We ran MACE-MPA-0 (machine-learned potential) on tetragonal AuCuIn2O2Se2 (P-4m2) and found that its average volume per atom is 17.6 Å3/atom.